Computed values

formula	space group	case	theory	remark	result
Rh3Ge2 (rhodium germanide)	P-3m1	neutral interstitial hydrogen atom (H_i), 30-atom supercell	optB88-vdW	-	electronic DOS in a window of about ±0.4 eV centered on the Fermi energy 0.278 states/eV per atom
intermetallic WCr	Imma	-	r2SCAN+rVV10	-	ΔE_f 0.2 eV per atom
LaAlGe2 (lanthanum aluminum germanide)	-	thin (001)-oriented layer, about 7 Å thick, orientation given in the ordered crystal's axes, with copper in place of the outermost aluminum	GGA-PBEsol	-	electronic DOS in a window of about ±0.2 eV centered on the Fermi energy 0.463 states/eV per atom
vanadium diselenide	Cmce	2D form, 1L	rVV10	-	⟨d_NN⟩ 2.527 angstrom; z_max − z_min of the atomic positions 3.222 angstrom; lattice parameter a 3.372 angstrom
MnPt2Ni9	-	(0001) film, about 12 Å thick ({111} on the underlying cubic axes), with Fe for the outermost Ni	HSE06	-	computed VBM–CBM gap 0.0 eV
intermetallic Au2In (100) surface	Cmc21	4.4 Å slab	vdW-DF-cx	doubtful: it includes the strain energy of another functional's geometry	surface energy σ 1.0 J/m^2
Li2CoSnS4	Pc	Na substituting for Li (site 2 of 2), 1 in 8	N12	doubtful: it includes the strain energy of another functional's geometry	substitution energy 0.4 eV
intermetallic Mg5Zn2In	Fmmm	gold substitutional on indium (AuIn), 1/4 substitution	r²SCAN	-	substitution energy -1.3 eV